Computed values

DFT-r2SCAN predicts that (NH4)3CsSn4F12 (R3) has a magnetic moment per atom of 0.00 Bohr magnetons per atom. DFT-r2SCAN predicts that Mg12Zn3AlSe16 (R3m) has a magnetic moment per atom of 0.00 Bohr magnetons per atom. DFT-r2SCAN gives intermetallic CoIr₁₄Ga₁₅Al (R3m) (remark: the magnetic order is undecided) a magnetic moment per atom of 0.00 Bohr magnetons per atom. r2SCAN+rVV10 predicts that Cs2Ba25Ti2O28 (P4mm) has a magnetic moment per atom of 0.00 Bohr magnetons per atom. DFT-PBEsol gives Sc₃Hf₂B₄N₃ (P6₃mc) a magnetic moment per atom of 0.00 Bohr magnetons per atom. DFT-r2SCAN predicts that ErPt (Pnma) (remark: 4f moments left out) has a magnetic moment per atom of 0.00 Bohr magnetons per atom. r2SCAN+rVV10 predicts that Cu2GeTe3 (Cc) has a magnetic moment per atom of 0.00 Bohr magnetons per atom. r2SCAN+rVV10 predicts that Mg₁₀(CN₂)₉BrCl (P2/m) has a magnetic moment per atom of 0.00 Bohr magnetons per atom. DFT-r2SCAN predicts that NbRuAu (Pmma) has a magnetic moment per atom of 0.00 Bohr magnetons per atom. r2SCAN+U gives thallium molybdenum oxide (Tl₃Mo₄O₁₂) (R3̄) a magnetic moment per atom of 0.00 Bohr magnetons per atom. DFT-r2SCAN predicts that Ni₄GeAs₃ (P6₃/mmc) has a magnetic moment per atom of 0.00 Bohr magnetons per atom. DFT-r2SCAN gives V5Ge3 (I4/mcm) a magnetic moment per atom of 0.00 Bohr magnetons per atom. DFT-r2SCAN predicts that BaLaZr2SbO5 (P4/nmm) has a magnetic moment per atom of 0.00 Bohr magnetons per atom. r2SCAN+rVV10 gives MgIn₁₀Se₈S₈ (R3̄m) a magnetic moment per atom of 0.00 Bohr magnetons per atom. r2SCAN+rVV10 gives MgTe (magnesium telluride) (Pa3̄) a magnetic moment per atom of 0.00 Bohr magnetons per atom. r2SCANh predicts that Cu16B16PoSe16S15 (P1) has a magnetic moment per atom of 0.00 Bohr magnetons per atom. DFT-PBEsol predicts that Ti4Pt2B9 (P3m1) has a magnetic moment per atom of 0.00 Bohr magnetons per atom. DFT-r2SCAN gives neodymium nickel silicide (Nd₃Ni₆Si₂) (Im3̄m) (remark: 4f moments left out) a magnetic moment per atom of 0.00 Bohr magnetons per atom. r2SCAN+U predicts that LiY₇Ni₇CrF₄₀ (P1) (remark: the magnetic order is undecided) has a magnetic moment per atom of 0.00 Bohr magnetons per atom. r2SCAN+rVV10 predicts that Zn3TeO4F4 (P2/c) has a magnetic moment per atom of 0.00 Bohr magnetons per atom. r2SCAN+rVV10 gives Rh₂Ge₃Te₃ (P1̄) a magnetic moment per atom of 0.00 Bohr magnetons per atom. DFT-r2SCAN predicts that LaCuOSe (lanthanum copper oxyselenide) (P4/nmm) has a magnetic moment per atom of 0.00 Bohr magnetons per atom. DFT-HSE06 gives Li2SiTe3 (Cmc21) a magnetic moment per atom of 0.00 Bohr magnetons per atom. DFT-r2SCAN predicts that LiMgTiTaO₆ (R3) has a magnetic moment per atom of 0.00 Bohr magnetons per atom.